First-principles data

CH₃CH₂OH* dissociation to CH₃CH₂O* and H* on the Rh(111) surface with 1.9 preadsorbed EtCp ligands per nm², supercell area of 1.57 nm² by harmonic transition-state theory on RPBE//rev-vdW-DF2 (remark: any barrier to entering the layer is left out) → log₁₀ of the reaction probability per gas-surface collision at 300 °C, without blocking by the layer -11.8
the reaction IrCl(CO)3* → Ir(CO)3* + Cl* on Ir(111) precovered with 3.9 C2H5 per nm², 1.03 nm² cell by harmonic transition-state theory on RPBE//rev-vdW-DF2 (remark: the saddle has no imaginary mode on a rigid slab; may be too fast, as any rise to the separated fragments isn't counted) → log₁₀ of the reaction probability per gas-surface collision at 300 °C, without blocking by the layer -10.1
H abstraction from (CH₃)₃CNH₂* to give CH₃C(CH₂)(CH₃)NH₂* and H* on Ru(0001) bearing 1.3 PhEt per nm², 1.59 nm² cell, PhEt: ethylbenzene by harmonic transition-state theory on optB88-vdW//rev-vdW-DF2 (remark: the same calculation in rev-vdW-DF2 missed its lab check on clean surfaces' barriers; any barrier to entering the layer is left out; may be too fast, as any rise to the separated fragments isn't counted) → log₁₀ of the reaction probability per gas-surface collision at 300 °C, without blocking by the layer -0.2
(CH₃)₃CNH₂* dissociation to CH₃C(CH₂)(CH₃)NH₂* + H* on Br/Mo(110) with 5.3 Br atoms/nm², supercell area of 1.12 nm² by harmonic transition-state theory on RPBE//rev-vdW-DF2 (remark: the layer rearranges into a higher form than its reference, and a lower one may exist; any barrier to entering the layer is left out; may be too fast, as any rise to the separated fragments isn't counted) → log₁₀ of the reaction probability per gas-surface collision at 300 °C, without blocking by the layer -18.2